Compound; System; Theory; Remark; Energy of the transition state less that on the clean surface, both relative to the gas [eV]
the reaction N2H4* → NH2NH* + H* on Ru(0001) precovered with 1.3 PhEt per nm²; 1.59 nm² cell, PhEt: ethylbenzene; r2SCAN+rVV10//rev-vdW-DF2; "the same calculation in rev-vdW-DF2 missed its lab check on clean surfaces' barriers; the clean surface's cell may differ in width"; 0.38
dissociation of adsorbed MoO2 into adsorbed MoO and O on O-precovered Mo(110) (10.7 O atoms per nm²); 1.12 nm² of surface per periodic cell; optB88-vdW//rev-vdW-DF2; "the same calculation in rev-vdW-DF2 missed its lab check on clean surfaces' barriers; the layer has a lower arrangement that the search missed; the barrier may be too high, as the path starts above the reactants' lowest state; the saddle has no imaginary mode on a rigid slab; the layer rearranges into a higher form than its reference, and a lower one may exist; the barrier may be too low, as DFT didn't follow the whole path; the clean surface's value is doubtful"; 2.89